DFT results

HfO2 (polar orthorhombic Pca2₁) doped with Ag on 6.25% of the cation sublattice and charge-balanced by vacancies on 4.69% of O sites, stress-free, one quasi-random Hf30Ag2O61 cell; HSE (remark: not checked against measurements; uncertain, as one strain is very soft); isotropic aggregate bulk modulus, (KV + KR)/2: 195 GPa; G_VRH: 84 GPa
HfO2 (polar orthorhombic Pca2₁) doped with K on 6.25% of the cation sublattice and charge-balanced by vacancies on 4.69% of O sites, stress-free, one quasi-random Hf30K2O61 cell; DFT-LDA (remark: not checked against measurements; the polar phase is strongly distorted); isotropic aggregate bulk modulus, (KV + KR)/2: 206 GPa; G_VRH: 91 GPa